{"formula": "adsorbed F atom on IrAl(110) with mixed Al–Ir termination", "case": "weakest-bound F at 5.9 atoms/nm² (3/cell), most stable site, others still adsorbed", "xc": "rev-vdW-DF2", "imaginary vibrational frequency of F in the fixed host (lowest of three modes) [cm⁻¹]": 30, "frequency ν of the second stiffest of the three localized F modes with the host held fixed [cm⁻¹]": 45, "frequency ν of the stiffest of the three localized F modes with the host held fixed [cm⁻¹]": 573}